DFT results

We ran HSEsol on TaScMg2O6 (space group R3) (+1.5% biaxial strain in the (0001) plane) and found that its calculated minimum direct band gap is 6.107 eV. We ran revTPSS on Bi4SnSe7 (space group P-3m1) (on the lattice of SnBi4S7) (remark: doubtful: the gap is so narrow that the bands may be crossed or inverted) and found that its calculated minimum direct band gap is 0.076 eV. When CsRb2PF6 (space group R3) is calculated with HSE06, the calculated minimum direct band gap is 6.129 eV. We ran r²SCAN on VAlO4 (space group Cmcm) (on the lattice of ScVO4) and found that its calculated minimum direct band gap is 3.181 eV. When TlBa2SbO6 (space group I4/m) (at 4 GPa) is calculated with GGA-PBEsol, the calculated minimum direct band gap is 0.847 eV. When NaLiCdO2 (space group P3m1) is calculated with HSE06, the calculated minimum direct band gap is 2.461 eV. When BaMg2As2O8 (space group R-3) (at 6 GPa) is calculated with LDA, the calculated minimum direct band gap is 3.767 eV. When Zn3AsCl2I (space group Pm) is calculated with DD-RSH-CAM, the calculated minimum direct band gap is 3.019 eV. As measured, unstrained Ga2O3 (β, C2/m) has a smallest direct gap of 4.9 eV (ARPES). We ran r²SCAN on monoclinic Ga2O3 (-0.8% uniaxial strain along [100]) and found that its calculated minimum direct band gap is 2.987 eV. When Mg2Ba2As2O (space group P6_3/mmc) is calculated with N12-SX, the calculated minimum direct band gap is 2.050 eV. We ran MS-PBEl on Al4PAs3 (space group R3m) (+2% biaxial strain in the (0001) plane, other dimensions held) and found that its calculated minimum direct band gap is 2.275 eV. When Cd2Pb4S3Se3 (space group C2/m) is calculated with rVV10, the calculated minimum direct band gap is 0.558 eV.